[HSE06 on r2SCAN+rVV10 geometries] T-phase (P42/nmc) HfO₂ (001) film with 6 layers of metal ions and vacuum on both sides, Miller indices referred to a 3.6 × 3.6 × 5.2 Å cell, 2 H₂O adsorbed per 25 Å² surface cell on each side (remark: not checked against measurements; the film left that phase as it relaxed, and what it became depends on the search; sensitive to the arrangement of H; the k-mesh can miss a band edge): ionisation potential averaged over the two faces = 7.25 eV, EA (average of both surfaces) = 1.35 eV
[r2SCAN+rVV10] T-phase (P42/nmc) ZrO₂ (101) film with 6 layers of metal ions and vacuum on both sides, planes indexed in a 3.6 Å × 3.6 Å × 5.2 Å cell, no surface passivation, 2 substitutional Nd (Zr site, top cation layer) and 1 vacant O site per 45 Å² cell (remark: not checked against measurements; the k-mesh can miss a band edge; 4f levels left out): ionization energy (IE) on the side nearer the dopant atoms = 6.81 eV, ionization energy I of the face farther from the dopants = 7.06 eV, electron affinity (E_vac − EC), near-dopant face = 2.63 eV, χ (surface far from the dopants) = 2.89 eV, calculated bandgap energy (counting any surface states) = 4.17 eV
[HSE06 on r2SCAN+rVV10 geometries] nonpolar o-phase (Pbcn) ZrO₂ (010) film with 8 layers of metal ions and vacuum on both sides, indices based on a 5.0 × 5.6 × 5.2 Å unit cell, bare surfaces (remark: this method missed its lab check; the Pbcn crystal isn't quite a minimum; it may have no barrier to the lower form; only metastable; the k-mesh can miss a band edge): ionization energy from the bulk VBM averaged over both surfaces = 5.80 eV
[one-shot HSE06 on r2SCAN+rVV10 orbitals and geometries] a free-standing (-111) film of 6 cation layers cut from monoclinic (P21/c) Hf0.5Zr0.5O2, Hf and Zr in alternate planes, bare, doped with 2 Nd for Hf and 1 O vacancy per 44 Å² cell, dopants in the second cation layer (remark: not checked against measurements; includes a move of the O vacancy to the surface; the k-mesh can miss a band edge; 4f levels left out): ionization energy (IE) on the side nearer the dopant atoms = 7.41 eV, ionization energy I of the face farther from the dopants = 7.57 eV, electron affinity (E_vac − EC), near-dopant face = 2.16 eV, χ (surface far from the dopants) = 2.32 eV, calculated bandgap energy (counting any surface states) = 5.25 eV